Compound & Space group & System & Method & Remark & Result & experimental value \\
\hline
Hf₃NbCN₂ (100) & I4mm, No. 107 & slab thickness = 6.7 Å & hybrid DFT (HSE06) & - & electron work function 2.81 eV & - \\
SnGe₁₁ & P1, No. 1 & Sb atom occupying a Ge lattice site (SbGe) (site 9 of 11), sublattice concentration 1/33 & hybrid DFT (HSE06) & - & substitution energy E_sub 0.88 eV & - \\
Pt₅Ag (110) & P4/mmm, No. 123 & slab thickness = 9.8 Å & DFT (PBEsol) & - & specific surface energy 2.10 J/m^2 & - \\
Ca₂Zn₃Ge & Pmc2₁, No. 26 & - & DFT (r2SCAN) & - & density of electronic states g(E) within roughly 0.4 eV on either side of the Fermi level 0.331 states/eV per atom & - \\
CrFeSb₄ (110) & P2/m, No. 10 & slab thickness = 8.3 Å & DFT (r2SCAN) & - & net magnetization 0.99 μB/atom & - \\
Ag2GaBS4 & I-4 & (100) surface, 11.0 Å film & DFT (r2SCAN) & - & ionisation energy 5.89 eV & - \\
MgHf₂C (112̄0) & R3̄m, No. 166 & slab thickness = 9.8 Å & hybrid DFT (HSE06) & - & computed bandgap energy 0.00 eV & - \\
VPtSe₄ & - & Nb atom occupying a vanadium lattice site (Nb_V) in a sheet, sublattice concentration 1/6 & DFT (PBEsol) & doubtful & electron work function 4.61 eV & - \\
HfZrTa2Si2 & I4mm & (100) surface, 3.8 Å film & r²SCAN+SOC & - & electron work function 3.92 eV & - \\
Sb4Te3 & R-3m & S substituting for Te (3-fold site), 16.7% S & B3LYP & - & computed largest spacing between adjacent energy levels near the Fermi level 0.496 eV; computed gap between the highest occupied and lowest unoccupied levels 0.496 eV & - \\
Pb₄SnSe₅ (100) & Immm, No. 71 & slab thickness = 6.4 Å & PET-OMat-S (machine-learned potential) & - & specific surface energy 0.48 J/m^2 & - \\
Pd₄AgSn & - & (100) thin film, thickness t ≈ 8 Å (ordered-cell indices) & hybrid DFT (HSE06) & - & computed bandgap energy 0.00 eV & - \\
Cs₂CuAuI₆ & I4/mmm, No. 139 & - & DFT (r2SCAN) & - & cell volume per atom 41.4 Å3/atom & - \\
In₆AlAs₂Sb₅ & Cm, No. 8 & neutral In-on-Sb antisite defect (InSb) (site 1 of 5), 42-site supercell, all Δμ = 0 relative to the elemental phases & SevenNet-0 (machine-learned potential) & - & energy of formation 0.80 eV & - \\
Hf₂NbSnS₈ & P2/m, No. 10 & - & r²SCAN+D3(BJ) & - & ΔEf -1.36 eV/atom & - \\
Bi₂Te₂S & C2/m, No. 12 & - & r²SCAN+D3(BJ) & - & unit-cell parameter a 7.371 Å; lattice parameter b 4.254 Å; c lattice constant 10.44 Å; density ρ 7.363 g/cm^3; mean NN distance 3.014 Å; average distance from S to its 6 nearest neighbors 3.005 Å & Bi2Te2S (tetradymite, R-3m): density 7.4 g/cm³ \\